Q: What does DFT (PBEsol) give for Y2Co2IrRh (C2/m) (remark: not the ground state)?
A: The mean separation ⟨d⟩ between iridium and its 6 closest neighbors is 2.585 Å and the mean separation ⟨d⟩ between cobalt and its 6 closest neighbors is 2.538 Å.